Calculated properties

| Compound | Space group | Theory | Remark | Enthalpy of mixing ΔH_mix from the Amm2 end members KRb₃Cl₄F₄ and KRb₃Br₄F₄ [meV per atom] |
|---|---|---|---|---|
| Rb₃KBr₂Cl₂F₄ | No. 38 | WC | doubtful: it includes the strain energy of another functional's geometry | -4.338 |